Calculated properties

We ran AMSET (on r2SCAN's bands) on KGeAs (P63mc) (wavelength: 630, thickness: 600, diameter: 10, bias: 0.5, gap: HSE06, bands: semilocal) and found that its mobility of electrons in the photodiode is 918.4 cm²/(V s) and its mobility of holes in the photodiode is 139.0 cm²/(V s).

When GaAl3N4 (Pmn2_1) (wavelength: 193, thickness: 2000, diameter: 80, bias: 5, gap: HSE06, bands: semilocal) is calculated with AMSET (on r2SCAN's bands), the mobility of electrons in the photodiode is 792.2 cm²/(V s) and the mobility of holes in the photodiode is 55.2 cm²/(V s).

When MgAlSbTe (Pmn2_1) (wavelength: 355, thickness: 2000, diameter: 80, bias: 5, gap: HSE06, bands: semilocal) is calculated with AMSET (on r2SCAN's bands), the mobility of electrons in the photodiode is 188.9 cm²/(V s) and the mobility of holes in the photodiode is 117.8 cm²/(V s).

When CaTeO4 (Pbcn) is calculated with AMSET (on r2SCAN's bands), the mobility of electrons in the photodiode is 36.8 cm²/(V s) and the mobility of holes in the photodiode is 1.5 cm²/(V s).

We ran AMSET (on r2SCAN's bands) on Bi12O17(CO3) (R3) (wavelength: 248, thickness: 2000, diameter: 50, bias: 3, gap: HSE06, bands: semilocal) and found that its mobility of electrons in the photodiode is 9.8 cm²/(V s) and its mobility of holes in the photodiode is 1.0 cm²/(V s).

We ran AMSET (on r2SCAN's bands) on Bi2ZrO4F2 (Aea2) and found that its mobility of electrons in the photodiode is 13.2 cm²/(V s) and its mobility of holes in the photodiode is 1.5 cm²/(V s).

When Ba3CaMg5Bi6 (P31m) (wavelength: 980, thickness: 1000, diameter: 20, bias: 1, gap: HSE06, bands: hse06) is calculated with AMSET (on HSE06's bands), the mobility of electrons in the photodiode is 1222.1 cm²/(V s) and the mobility of holes in the photodiode is 79.8 cm²/(V s).

When BaSn2O5 (Pbam) (wavelength: 266, thickness: 1000, diameter: 30, bias: 2, gap: HSE06, bands: semilocal) is calculated with AMSET (on r2SCAN's bands), the mobility of electrons in the photodiode is 130.3 cm²/(V s) and the mobility of holes in the photodiode is 7.5 cm²/(V s).

We ran AMSET (on r2SCAN's bands) on skutterudite Ge3Ir2Se3 (wavelength: 470, thickness: 500, diameter: 20, bias: 1.2, gap: HSE06, bands: semilocal) and found that its mobility of electrons in the photodiode is 75.3 cm²/(V s) and its mobility of holes in the photodiode is 580.9 cm²/(V s).

When Ru4Te7Se (R3) (wavelength: 670, thickness: 2500, diameter: 30, bias: 5, gap: HSE06, bands: semilocal) is calculated with AMSET (on r2SCAN's bands), the mobility of electrons in the photodiode is 446.3 cm²/(V s) and the mobility of holes in the photodiode is 36.1 cm²/(V s).

When Hg4ZnBr10 (R-3m) (wavelength: 355, thickness: 2000, diameter: 50, bias: 3, gap: HSE06, bands: semilocal) is calculated with AMSET (on r2SCAN's bands), the mobility of electrons in the photodiode is 27.8 cm²/(V s) and the mobility of holes in the photodiode is 4.4 cm²/(V s).

We ran AMSET (on r2SCAN's bands) on Cd2TeO5 (C2/c) (wavelength: 355, thickness: 2000, diameter: 80, bias: 5, gap: HSE06, bands: semilocal) and found that its mobility of electrons in the photodiode is 87.0 cm²/(V s) and its mobility of holes in the photodiode is 2.3 cm²/(V s).

When CaScInO4 (Pnma) (wavelength: 193, thickness: 2000, diameter: 80, bias: 5, gap: HSE06, bands: semilocal) is calculated with AMSET (on r2SCAN's bands), the mobility of electrons in the photodiode is 63.1 cm²/(V s) and the mobility of holes in the photodiode is 9.0 cm²/(V s).

We ran AMSET (on r2SCAN's bands) on PbSn9O20 (P2/m) (wavelength: 355, thickness: 2000, diameter: 50, bias: 3, gap: HSE06, bands: semilocal) and found that its mobility of electrons in the photodiode is 288.0 cm²/(V s) and its mobility of holes in the photodiode is 15.2 cm²/(V s).

When Bi2SnS4 (R-3m) is calculated with AMSET (on HSE06's bands), the mobility of electrons in the photodiode is 156.2 cm²/(V s) and the mobility of holes in the photodiode is 81.8 cm²/(V s).

We ran AMSET (on HSE06's bands) on HgGaAlGeAs4 (Pc) and found that its mobility of electrons in the photodiode is 4195.9 cm²/(V s) and its mobility of holes in the photodiode is 185.3 cm²/(V s).